Calculated properties

At the HSE06 + spin-orbit coupling level, electron carriers in monoclinic InBr₃ (space group C2/m, monoclinic) shows a peak relaxation-time-normalized power factor at room temperature of 8.6 ×10¹⁰ W/(m K² s), a peak relaxation-time-normalized power factor at 600 K of 22 ×10¹⁰ W/(m K² s) and a peak relaxation-time-normalized power factor at 900 K of 31 ×10¹⁰ W/(m K² s). According to r2SCAN, cubic Ru₂ZrSi (space group Fm-3m, cubic) (T/K = 300) has a κ_L of 16 W/m·K, a lattice thermal conductivity without isotope scattering of 19 W/m·K, a κ_lat (grain size 100 nm) of 12 W/m·K, a thermal diffusivity of the lattice of 6.3 mm²/s, a constant-volume volumetric heat capacity ρc_v of 2.57 MJ/(m³ K) and an anharmonic phonon linewidth as a percentage of phonon frequency (weighted by heat capacity) of 0.58. At the r²SCAN+U level, olivine MgCoSiO₄ (T/K = 600) shows a lattice thermal conductivity (κ_l) along [100] of 2.4 W/m·K, a κ_L along b of 4.1 W/m·K and a lattice thermal conductivity κ_l in the c direction of 4.4 W/m·K. According to r²SCAN+U, monoclinic AgZnNiF₆ (space group C2/c, monoclinic) has a vibrational free energy at 50 K of 47 meV/atom, a vibrational free energy at 100 K of 44 meV/atom, a vibrational free energy at 200 K of 31 meV/atom, a vibrational free energy at 298 K of 9 meV/atom, a vibrational free energy at 600 K of -98 meV/atom and a vibrational free energy at 1000 K of -299 meV/atom.